compound & symmetry & case & functional & surface energy [J/m²] \\
\hline
Tl5La3 & Cmcm, No. 63 & (1 1 0) surface & DFT-r2SCAN & 0.80 \\
TiLa3Sb5 & P6_3/mcm, No. 193 & (10-10) surface & r2SCAN+rVV10 & 0.76 \\